First-principles data

When Au on Si's site next to In on Si's site in diamond cubic Si (Fd-3m) (net spin 2 μB at charge 0 and 1 μB at charge -1) is calculated with HISS (remark: the spin is unsure; such values missed their lab check), the ΔE<sub>rel</sub> at q = 0, initial geometry q = -1 is 0.16 eV, the electron–phonon coupling strength (Huang–Rhys factor) in charge state 0, from the geometry of charge state -1 is 10, the effective mode energy in charge state 0, one-dimensional 0/-1 configuration coordinate is 15 meV, the ΔE<sub>rel</sub> at q = -1, initial geometry q = 0 is 0.16 eV, the electron–phonon coupling strength (Huang–Rhys factor) in charge state -1, from the geometry of charge state 0 is 10 and the effective mode energy in charge state -1, one-dimensional 0/-1 configuration coordinate is 15 meV. When HCOOH adsorbed on the Rh (211) facet is calculated with optB88-vdW//rev-vdW-DF2 (remark: the same calculation in rev-vdW-DF2 missed its lab check on binding energies), the Gibbs free energy change on adsorption (harmonic) at 200 °C and 10 Pa is 0.15 eV, the Gibbs free energy change on adsorption (harmonic) at 300 °C and 10 Pa is 0.39 eV and the Gibbs free energy change on adsorption (harmonic) at 400 °C and 10 Pa is 0.63 eV. When one added water molecule (whole or as two hydroxyls) in amorphous InGaZnO4 (cooled at 270 K/ps) (at a site beside a void where it rests at charge 0 as two hydroxyls, with O bonded to Ga at 1.99 Å, Zn at 2.02 Å, Zn at 2.03 Å, and O bonded to Ga at 2.03 Å, In at 2.26 Å, In at 2.46 Å, Fermi level at the conduction band minimum, against water vapour) is calculated with HISS (remark: a learned potential made the glass; not checked against measurements, and a related check on crystals missed; without dispersion; one site in one model), the E<sub>form</sub>, charge state 0 is -1.46 eV. We ran rev-vdW-DF2 on CH<sub>3</sub>C(C)C(CH<sub>3</sub>)CO adsorbed on the Ru (10-15) facet and found that its minimum bond length from adsorbed-species carbon to surface ruthenium is 1.99 Å, its minimum bond length from adsorbed-species oxygen to surface ruthenium is 2.12 Å, its max. C-C bond length (adsorbate) is 1.51 Å and its C–O bond length in the adsorbate is 1.35 Å.